First-principles data

Q: What does hybrid DFT (HSE06) give for the Br_Se defect in BiRhSe in P213 (remark: further charges may be stable)?
A: The (+/0) defect level above the top of the valence band is 0.68 eV and the (+/0) defect level below the bottom of the conduction band is 0.02 eV.

Task: estimate the hybrid DFT (HSE06) result for the Tb3Si2S8I(20-1) surface in C2/c (S termination above S and S, from the bulk band edges) (remark: 4f levels left out).
Answer: EA 3.85 eV

Q: What does hybrid DFT (HSE06) give for the Sn2TeSe6(20-1) surface in C2/m (3 Se termination above Sn2Te, from the bulk band edges)?
A: The EA is 5.15 eV.

Task: estimate the DFT (r2SCAN) result for the ZnO2(210) surface in Pa-3 (half a layer of O termination above half a layer of Zn, half a layer of O, half a layer of O, half a layer of Zn, half a layer of O and O, from the bulk band edges).
Answer: EA 2.68 eV

Task: estimate the r²SCAN with HSE06 band edges result for S vacancy in wurtzite-stannite Cu2HgGeS4 in Pmn21 (site 2a at 0 0.34 0.09).
Answer: (0/-) defect level above the top of the valence band 1.01 eV and (0/-) defect level below the bottom of the conduction band 0.18 eV

Task: estimate the hybrid DFT (HSE06) result for the (11-20) surface of GdInO3 in P63cm (ending in O over 2 O, 3 In, 2 O, O and Gd6O6, from the bulk band edges).
Answer: ionization potential 6.58 eV

Q: What does r²SCAN with HSE06 band edges give for the Pb_i defect in beta-PbTeO3 (at the defect's most favorable μ limit) (remark: further charges may be stable)?
A: The formation energy E_f of the defect with charge -2 for a Fermi level at the top of the valence band is 10.32 eV.

Q: What does DFT (r2SCAN) give for a random alloy of Al0.633Sc0.367N in P63mc?
A: The mean atomic volume is 11.7 A^3/atom.

Q: What does hybrid DFT (HSE06) give for the N_Se defect in AlSiSe3 in P-31m (remark: further charges may be stable)?
A: The (+/-) defect level above the top of the valence band is 0.78 eV and the (+/-) defect level below the bottom of the conduction band is 1.73 eV.

Q: What does r²SCAN+rVV10 give for the RbB5O6(OH)4·2H2O(100) surface in Aea2 (H termination above O, O (out of O2H), OH (out of O2H), B, B and O)?
A: The surface energy γ is 0.35 J m-2.

Task: estimate the hybrid DFT (HSE06) result for the La2MgO4(101) surface in I4/mmm (half a layer of MgO termination above O, from the bulk band edges).
Answer: EA 1.88 eV

Task: estimate the r²SCAN+rVV10 on a learned potential's paths result for migration of the zinc interstitial in Zn4Te3Se in P-43m (ion charge: 2, path: the easiest).
Answer: E_m 0.50 eV

Q: What does DFT (r2SCAN) give for a neutral Hf vacancy in Hf3Ge2 in P4/mbm (site 2a at 0 0 0, Hf-rich)?
A: The energy of formation is 3.15 eV.

Task: estimate the r²SCAN with HSE06 band edges result for the O_i defect in Al11O15N in P1.
Answer: zero-phonon energy for hole capture at a centre of charge -1 3.10 eV, structural relaxation energy after a defect of charge -1 captures a hole 2.44 eV, average vibrational quantum for hole capture by a center of charge -1 37 meV, lower bound on the Huang–Rhys factor S for hole capture in charge state -1 66.3 and classical hole capture barrier from the configuration coordinate diagram (initial charge -1) 0.04 eV

Task: estimate the r²SCAN+rVV10 result for the CaBiS2F(100) surface in P4/nmm (CaBiS2F termination above CaBiS2F).
Answer: surface energy γ 0.70 J m-2

Task: estimate the r²SCAN with HSE06 band edges result for the Al_Zn defect in chalcopyrite-type ZnSiP2 (at the defect's most favorable μ limit).
Answer: formation energy E_f of the defect with charge +1 for a Fermi level at the top of the valence band -0.97 eV and formation energy E_f of the defect with charge 0 for a Fermi level at the top of the valence band 0.98 eV